{"compound": "Sr2V2O7 (strontium pyrovanadate)", "space_group": "C2/m, No. 12", "system": "(010) surface plane, outermost layer Sr, subsurface 2 O", "method": "r²SCAN", "surface energy per unit area [J m-2]": 0.64}
{"compound": "calcite-type scandium borate", "space_group": "R-3c, No. 167", "system": "O vacancy", "method": "r²SCAN with HSE06 band edges", "(2+/+) level relative to the valence band maximum [eV]": 3.59, "(2+/+) level's depth below the conduction band minimum [eV]": 2.71, "(+/0) level relative to the valence band maximum [eV]": 3.60, "(+/0) level's depth below the conduction band minimum [eV]": 2.69, "(0/-) level relative to the valence band maximum [eV]": 5.67, "(0/-) level's depth below the conduction band minimum [eV]": 0.63}
{"compound": "silver magnesium gallium sulfide (AgMg2GaS4)", "space_group": "I-42m, No. 121", "system": "Mn substituting for Mg", "method": "r²SCAN with HSE06 band edges", "remark": "Its formation energy is below zero at every Fermi level, so either the crystal takes up this defect in bulk, or a competing phase that would limit it isn't listed", "emission FWHM at room temperature for electron capture in charge state +1 [eV]": 0.28}
{"compound": "magnesium scandium rhodium oxide (MgScRhO4)", "space_group": "Imma, No. 74", "system": "(110) surface plane, outermost layer a half-occupied layer of Mg, subsurface 2 O, from the bulk band edges", "method": "HSE", "E_vac − E_VBM [eV]": 5.28}
{"compound": "Mo0.75Cr0.25P4", "space_group": "C2/c", "system": "random alloy", "method": "r²SCAN", "E_f [eV atom⁻¹]": -0.36}
{"compound": "Ni(N2H5)2(SO4)2 (nickel hydrazinium sulfate)", "space_group": "P-1, No. 2", "system": "(010) surface plane, outermost layer H, subsurface O", "method": "r²SCAN+U+rVV10", "occupied surface-state energy referenced to the valence band top [eV]": 0.12, "tensile surface stress τ averaged over in-plane directions [N/m]": 0.5}
{"compound": "CuBO2", "space_group": "I-42d, No. 122", "system": "Ni substituting for Cu, at the chemical potential limit most favorable to the defect", "method": "r²SCAN with HSE06 band edges", "defect formation energy at mid-gap [eV]": 0.78}
{"compound": "LiN3 (lithium azide)", "space_group": "C2/m, No. 12", "system": "(31-1) surface plane, outermost layer N, subsurface LiN, from the bulk band edges", "method": "HSE", "E_vac − E_VBM [eV]": 6.63}
{"compound": "(0001) 3R-silver nickelate surface", "space_group": "R-3m, No. 166", "system": "outermost layer a half-occupied layer of Ag, subsurface O", "method": "r²SCAN", "outward relaxation of surface Ag atoms relative to the slab center [Å]": -0.35}
{"compound": "ZnO0.967S0.033", "space_group": "P63mc", "system": "random alloy", "method": "r²SCAN", "E_f [eV atom⁻¹]": -1.60}
{"compound": "monoclinic HfO2", "space_group": "P21/c", "system": "In on Hf's site next to Ti on Hf's site", "method": "r²SCAN", "lowest total energy found for defects 4.54 Å apart minus that of the nearest pair in the -1 charge state [eV]": 0.14}
{"compound": "manganese chromium sulfide (MnCrS4)", "space_group": "P2/m, No. 10", "method": "r²SCAN+rVV10", "site-projected magnetic moment of Mn [Bohr magnetons]": 3.06, "site-projected magnetic moment of Cr [Bohr magnetons]": 2.51}
{"compound": "ordered Mg0.25Zn0.75Se", "space_group": "I-42m, No. 121", "system": "antisite Se on the Zn sublattice, 2b site (0, 0, 0.5), under growth conditions most favorable to the defect", "method": "r²SCAN with HSE06 band edges", "defect formation energy at mid-gap [eV]": 1.77}
{"compound": "barium rhodium phosphide (Ba2RhP)", "space_group": "R3m, No. 160", "method": "r²SCAN+rVV10", "overall nucleus-to-nucleus thickness of the 2D sheet [Å]": 3.98, "relaxation strain of the exfoliated layer [%]": 1.0, "interlayer distance in the bulk crystal [Å]": 8.74, "nearest atom-pair distance across the interlayer gap [Å]": 5.24}
{"compound": "InGa7O12", "space_group": "P-1", "system": "N on O's site, site 2i at 0.46 0.19 0.97", "method": "r²SCAN with HSE06 band edges", "ZPL of the conduction-band-to-defect transition (initial charge state 0) [eV]": 2.18, "structural relaxation energy after a defect of charge 0 captures an electron [eV]": 1.09, "average phonon energy for electron capture in charge state 0 [meV]": 58, "lower bound on the Huang–Rhys factor S for electron capture in charge state 0": 18.8, "classical barrier height E_b for radiationless electron capture at defect charge 0 [eV]": 0.27, "PL peak position for radiative electron capture by the 0 charge state [eV]": 1.08}
{"compound": "C12H8Hg2I4N6", "space_group": "P-1", "system": "(100) surface, ending in I over H, CH, CH, C, N and Hg, from the bulk band edges", "method": "HSE", "E_vac − E_CBM [eV]": 4.77}